Simulation summary

| Formula | Space group | Case | Method | Remark | Ionization potential [eV] | experiment |
|---|---|---|---|---|---|---|
| CaBi2PdO6 | R3 | (01-12) surface, ending in 2 O over Ca, from the bulk band edges | DFT-HSE06 | - | 4.64 | - |
| GdPS | Pnma | (001) surface, ending in S over S and Gd, from the bulk band edges | DFT-HSE06 | - | 5.80 | - |
| MgBe2N2 | P-3m1 | (10-11) surface, ending in Be over N, from the bulk band edges | DFT-HSE06 | - | 4.49 | - |
| C12H8FeN10 | C2/m | (001) surface, ending in H over N, from the bulk band edges | DFT-HSE06 | - | 5.59 | - |
| Ca3CuIrO6 | C2/c | (010)-oriented surface, outermost layer Ca2O2, subsurface Ca, from the bulk band edges | DFT-HSE06 | - | 3.84 | - |
| barium bromosilicate | C2/c | (110)-oriented surface, outermost layer half a plane of Br, subsurface Br and Ba, from the bulk band edges | DFT-HSE06 | - | 6.68 | - |
| Zn3TeS2 | Cc | (101)-oriented surface, outermost layer Zn, subsurface ZnTeS2, from the bulk band edges | DFT-HSE06 | - | 6.11 | - |
| ordered Cd0.125Zn0.875Se | F-43m | (110)-oriented surface, outermost layer Se, subsurface Zn4Se2, from the bulk band edges | DFT-r2SCAN | - | 5.95 | - |
| Tb2Si2O7 | P-1 | (010) surface, ending in O (out of 3 O) over O, 2 O (out of 3 O) and Si, from the bulk band edges | DFT-r2SCAN | 4f levels left out | 7.58 | - |
| Ba2Sc2O5 | Pbam | (010)-oriented surface, outermost layer O, subsurface BaSc, from the bulk band edges | DFT-HSE06 | - | 4.53 | - |
| stannous sulfide | Cmc2_1 | (150)-oriented surface, outermost layer S, subsurface Sn and S, from the bulk band edges | DFT-HSE06 | - | 5.31 | SnS (Pnma): ionisation energy = 4.71 eV (single crystal, 300 K, XPS) |
| C12H12F4O8Zn | P-1 | (110)-oriented surface, outermost layer H, subsurface H3O3, from the bulk band edges | DFT-HSE06 | - | 6.82 | - |
| chalcopyrite cadmium germanium diarsenide | I-42d | (101)-oriented surface, outermost layer half a plane of As, subsurface Cd, from the bulk band edges | DFT-HSE06 | - | 4.70 | - |
| Y2MnSe4 | Fd-3m | (100)-oriented surface, outermost layer half a plane of Mn, subsurface Y2Se4, from the bulk band edges | r2SCAN+rVV10 | - | 5.61 | - |
| scheelite-type lutetium vanadate | - | (101)-oriented surface, outermost layer Lu, subsurface O, from the bulk band edges | DFT-r2SCAN | - | 6.33 | - |
| BiCuPdS3 | P2_12_12_1 | (100)-oriented surface, outermost layer Bi, subsurface half a plane of S, Bi, Cu, 2 Pd, Cu and 6 S, from the bulk band edges | DFT-r2SCAN | - | 4.01 | - |
| SrCuSeF | P4/nmm | (101) surface, ending in Sr over CuF, from the bulk band edges | DFT-HSE06 | - | 3.03 | - |
| Ca3Ga2Ge4O14 | C2 | (20-1) surface, ending in O over Ge, from the bulk band edges | DFT-HSE06 | - | 8.29 | - |
| BaLaBS4 | P2_1/m | (10-1)-oriented surface, outermost layer B, subsurface S, from the bulk band edges | DFT-r2SCAN | - | 5.12 | - |
| manganic fluoride | C2/c | (11-1)-oriented surface, outermost layer F, subsurface 2 F, from the bulk band edges | r2SCAN+U | - | 8.33 | - |
| SVPO | C2/m | (100)-oriented surface, outermost layer O, subsurface O, from the bulk band edges | DFT-r2SCAN | - | 7.37 | - |
| Sr2CaMoO6 | Pmmn | (100) surface, ending in O over O, from the bulk band edges | DFT-HSE06 | - | 6.82 | - |
| disodium telluride | Fm-3m | (111)-oriented surface, outermost layer Na, subsurface Te, from the bulk band edges | r2SCAN+rVV10 | - | 4.28 | - |
| KEuPdO3 | C2/m | (001)-oriented surface, outermost layer K, subsurface O, from the bulk band edges | DFT-HSE06 | - | 3.11 | - |
| strontium metagermanate | P2_1/c | (100)-oriented surface, outermost layer O, subsurface Sr, from the bulk band edges | DFT-r2SCAN | - | 5.23 | - |
| Ag3VSe3S | R3m | (10-11)-oriented surface, outermost layer half a plane of Ag, subsurface Se, from the bulk band edges | r2SCAN+rVV10 | - | 4.19 | - |
| InAlSb2 | R3m | (01-18) surface, ending in InAlSb2 over InAlSb2, from the bulk band edges | DFT-HSE06 | - | 4.92 | - |
| monoclinic yttrium sesquioxide | C2/m | (100)-oriented surface, outermost layer YO, subsurface O, from the bulk band edges | DFT-r2SCAN | - | 4.71 | - |
| zinc molybdenum oxide | P2/c | (001)-oriented surface, outermost layer O, subsurface O and ZnMo, from the bulk band edges | DFT-r2SCAN | - | 8.31 | - |
| NaPTeO5 | P-1 | (10-1)-oriented surface, outermost layer Na, subsurface O, from the bulk band edges | DFT-HSE06 | - | 6.41 | - |
| alpha-VO(TeO3) | P21/c | (001) surface, ending in O over OTe, from the bulk band edges | r2SCAN+U | - | 5.68 | - |
| BiAuCl6 | P-1 | (101) surface, ending in Cl over Cl and 4 Cl, from the bulk band edges | DFT-HSE06 | - | 8.69 | - |